DFT results

1. orthorhombic MgSiN2 [Pna21, No. 33]: r2SCAN+rVV10 volume per atom 10.6 A^3/atom
2. TiRh2Be [Fm-3m]: r2SCAN meta-GGA volume per atom 12.7 A^3/atom
3. AgHg2GaSe4 [I-42m, No. 121]: r2SCAN meta-GGA volume per atom 27.1 A^3/atom
4. Pd9Tl2Sb [I4mm, No. 107]: r2SCAN meta-GGA volume per atom 16.5 A^3/atom
5. Y3Sb2Te [I4/mmm, No. 139]: r2SCAN meta-GGA volume per atom 29.7 A^3/atom
6. Y27PN26 [Fm-3m, No. 225]: r2SCANh volume per atom 14.9 A^3/atom
7. Cu73Si23 [P-6m2, No. 187], non-spin-polarized: r2SCAN meta-GGA volume per atom 11.6 A^3/atom
8. Pb7SnTe8 [Fm-3m, No. 225]: r2SCAN+rVV10 volume per atom 33.9 A^3/atom
9. Ag2CdSnSe3S [P1, No. 1]: r2SCAN+rVV10 volume per atom 26.4 A^3/atom
10. K3Ho(PO4)2 [P21/m, No. 11]: r2SCAN meta-GGA volume per atom 13.8 A^3/atom
11. Fe13Ag3 [P4/mmm, No. 123]: r2SCAN meta-GGA volume per atom 12.9 A^3/atom
12. Hf3C2O [C2/m, No. 12]: DFT (PBEsol) volume per atom 12.1 A^3/atom
13. Ag26HgF27 [Fm-3m, No. 225]: HSE06 hybrid DFT volume per atom 15.7 A^3/atom
14. MoSb2Se [P21/c, No. 14]: r2SCAN meta-GGA volume per atom 25.4 A^3/atom
15. CaB2N2H10 [C2, No. 5]: r2SCAN+rVV10 volume per atom 8.0 A^3/atom
16. Cd4MnTeSe4 [I-4, No. 82]: r2SCAN+rVV10 volume per atom 28.8 A^3/atom
17. BaGdCl5 [C2/c, No. 15]: r2SCAN meta-GGA volume per atom 26.2 A^3/atom
18. NaBa3TaO6 [R-3c, No. 167]: r2SCAN meta-GGA volume per atom 16.6 A^3/atom
19. Sc4AuGa3 [P4/mmm, No. 123]: r2SCAN+rVV10 volume per atom 18.7 A^3/atom
20. SnIrSe [P21/c]: r2SCAN+rVV10 volume per atom 20.1 A^3/atom
21. Zr5Sb4 [P63/mcm]: r2SCAN+rVV10 volume per atom 22.0 A^3/atom
22. LaScSi [I4/mmm]: DFT (PBEsol) volume per atom 24.3 A^3/atom
23. ScMg2Pt [Cmcm, No. 63]: r2SCAN meta-GGA volume per atom 20.0 A^3/atom
24. Li4Ba3Bi4 [Immm, No. 71]: r2SCAN+rVV10 volume per atom 30.1 A^3/atom